DFT results

Q: What does r2SCAN meta-GGA give for CuInSiS4 (space group I-4)?
A: The density is 3.64 g/cm³, the energy above competing phases is -7 meV/atom and the cohesive energy is 3.95 eV/atom.

Q: What does r2SCAN meta-GGA give for TiNbSn (space group Cmcm) (without spin polarization)?
A: The density is 7.72 g/cm³, the cohesive energy is 5.11 eV/atom and the states at Fermi level is 0.655 per eV per atom.

Task: estimate the HSE06 hybrid DFT result for Ga8SbAs7 (space group F-43m).
Answer: density 5.28 g/cm³ and energy above competing phases 18 meV/atom

Task: estimate the r2SCAN meta-GGA result for Y2FeAl3 (space group R-3m).
Answer: density 4.48 g/cm³, energy above competing phases 25 meV/atom, cohesive energy 4.37 eV/atom and states at Fermi level 0.77 per eV per atom

Q: What does r²SCAN+U give for Tl2MoF5 (space group C2/c)?
A: The density is 6.88 g/cm³ and the energy above competing phases is -20 meV/atom.

Task: estimate the r2SCAN meta-GGA result for Zr3SnO7 (space group P2_1/m).
Answer: density 5.19 g/cm³, energy above competing phases 121 meV/atom and cohesive energy 6.85 eV/atom

Task: estimate the r2SCAN meta-GGA result for Zr3SnO8 (space group P-1).
Answer: density 6.07 g/cm³, energy above competing phases 41 meV/atom and cohesive energy 6.82 eV/atom

Q: What does r²SCAN+rVV10 give for Mg3Hg12TiS16 (space group I-43m)?
A: The density is 6.35 g/cm³, the energy above competing phases is 106 meV/atom, the cohesive energy is 2.66 eV/atom and the states at Fermi level is 0.18 per eV per atom.

Task: estimate the r2SCAN meta-GGA result for Mn5Co3 (space group P4/mmm).
Answer: density 7.68 g/cm³, energy above competing phases 78 meV/atom, cohesive energy 3.93 eV/atom and states at Fermi level 0.55 per eV per atom

Task: estimate the r2SCAN meta-GGA result for Ba3(AsO4)2 (space group R-3m).
Answer: density 5.57 g/cm³, energy above competing phases -171 meV/atom and cohesive energy 5.18 eV/atom
Experiment gives Ba3(AsO4)2 (R-3m) a density of 5.6 g/cm³ (trigonal).

Q: What does r2SCAN meta-GGA give for Ba7HfTa8O16N8 (space group Pmm2)?
A: The density is 8.76 g/cm³, the energy above competing phases is 145 meV/atom, the cohesive energy is 6.74 eV/atom and the states at Fermi level is 0.10 per eV per atom.

Q: What does r²SCAN+rVV10 give for Ag2ZnSnTeS3 (space group Cm)?
A: The density is 5.30 g/cm³, the energy above competing phases is 80 meV/atom and the cohesive energy is 3.29 eV/atom.

Task: estimate the r2SCAN meta-GGA result for chalcopyrite CuGaTe2 (space group I-42d).
Answer: density 5.90 g/cm³, energy above competing phases -36 meV/atom and cohesive energy 3.16 eV/atom
In the lab, CuGaTe2 (I-42d) shows a density of 5.95 g/cm³ (chalcopyrite, 298 K) and a cohesive energy of 3.239 eV per atom (heat of atomization).

Task: estimate the HSEsol result for RbGe26Te27 (space group Fm-3m) (without spin polarization).
Answer: density 6.35 g/cm³

Q: What does r²SCAN+rVV10 give for Na2HgSnTe4 (space group I-4)?
A: The density is 4.88 g/cm³, the energy above competing phases is 44 meV/atom and the cohesive energy is 2.57 eV/atom.

Q: What does r2SCAN meta-GGA give for Ti5Ir (space group Cmmm)?
A: The density is 7.36 g/cm³, the energy above competing phases is 51 meV/atom, the cohesive energy is 5.45 eV/atom and the states at Fermi level is 0.84 per eV per atom.

Task: estimate the r²SCAN+U result for Cs2CoO3 (space group Cmce).
Answer: density 4.76 g/cm³ and energy above competing phases -17 meV/atom

Task: estimate the r²SCAN+rVV10 result for α-SeO2.
Answer: density 4.24 g/cm³, energy above competing phases -198 meV/atom and cohesive energy 3.55 eV/atom
Experiment gives it a density of 4.162 g/cm³ (selenolite).

Q: What does r2SCAN meta-GGA give for La2Ir3Al5 (space group Ibam)?
A: The density is 8.60 g/cm³, the energy above competing phases is 32 meV/atom, the cohesive energy is 5.60 eV/atom and the states at Fermi level is 0.50 per eV per atom.

Q: What does r²SCAN+rVV10 give for HgCd4Te5 (space group I-4)?
A: The density is 6.17 g/cm³, the energy above competing phases is 3 meV/atom and the cohesive energy is 2.28 eV/atom.

Q: What does r2SCAN meta-GGA give for Sc2Zr3N4 (space group C2/m)?
A: The density is 5.87 g/cm³, the energy above competing phases is 57 meV/atom, the cohesive energy is 6.75 eV/atom and the states at Fermi level is 0.36 per eV per atom.

Task: estimate the r2SCAN meta-GGA result for orthorhombic CrVO4 (space group Cmcm).
Answer: density 4.04 g/cm³, energy above competing phases -4 meV/atom and cohesive energy 5.75 eV/atom

Task: estimate the r2SCAN meta-GGA result for BaCdO2 (space group Pnma).
Answer: density 6.91 g/cm³, energy above competing phases -22 meV/atom and cohesive energy 4.25 eV/atom

Task: estimate the r2SCAN meta-GGA result for TaMo3B2C2 (space group Amm2).
Answer: density 10.14 g/cm³, energy above competing phases 34 meV/atom, cohesive energy 7.00 eV/atom and states at Fermi level 0.25 per eV per atom